Computed values

Within DFT-PBEsol, NbMo3 (space group P4/mmm) is found to have a density of states N(E) averaged over approximately EF ± 0.2 eV of 0.495 states/eV per atom and a mean carrier speed at the Fermi energy of 7.316 10⁵ m/s. Co2PtNi (space group R3m) was studied in DFT-PBEsol, where its density of states N(E) averaged over approximately EF ± 0.2 eV equals 1.059 states/eV per atom, its mean carrier speed at the Fermi energy equals 3.250 10⁵ m/s, its spin polarization P close to the Fermi level equals -67.52 % and its maximum local spin moment equals 1.730 μ_B. Within LAK, Y2PdInGe4 (space group P4/mmm) is found to have a density of states N(E) averaged over approximately EF ± 0.2 eV of 0.418 states/eV per atom. Within DFT-PBE, WCS (space group C2/m) (at 2.5 gigapascals) is found to have a density of states N(E) averaged over approximately EF ± 0.2 eV of 0.411 states/eV per atom. Within DFT (r2SCAN), WIrO6 (space group P4/mmm) (+1% biaxial strain in the (100) plane) is found to have a density of states N(E) averaged over approximately EF ± 0.2 eV of 0.405 states/eV per atom. Within PW91, Ta3VC4 (space group C2/m) is found to have a density of states N(E) averaged over approximately EF ± 0.2 eV of 0.429 states/eV per atom. CrMoO6 (space group P4/mmm) was studied in DFT-PBE, where its density of states N(E) averaged over approximately EF ± 0.2 eV equals 0.434 states/eV per atom. Within LAK, sphalerite-type copper(I) fluoride is found to have a density of states N(E) averaged over approximately EF ± 0.2 eV of 1.329 states/eV per atom and a mean carrier speed at the Fermi energy of 0.859 10⁵ m/s. Within DFT (LDA), Cd3SiTe (space group Pmmm) (remark: doubtful) is found to have a density of states N(E) averaged over approximately EF ± 0.2 eV of 0.289 states/eV per atom. Within DFT (r2SCAN), Cu2ZnSnO4 (space group P-3m1) is found to have a density of states N(E) averaged over approximately EF ± 0.2 eV of 0.356 states/eV per atom, a spin polarization P close to the Fermi level of -69.01 % and a maximum local spin moment of 0.183 μ_B. B2 TiRu was studied in DFT (r2SCAN), where its density of states N(E) averaged over approximately EF ± 0.2 eV equals 0.240 states/eV per atom and its mean carrier speed at the Fermi energy equals 6.701 10⁵ m/s. Within DFT (r2SCAN), B2 ScAl (space group Pm-3m) (-2.4% (001) biaxial strain) is found to have a density of states N(E) averaged over approximately EF ± 0.2 eV of 0.385 states/eV per atom, a mean carrier speed at the Fermi energy of 4.825 10⁵ m/s, an E_strained − E_unstrained of 4.565 meV atom⁻¹ and an average in-plane stress (tensile positive) of -1.340 GPa.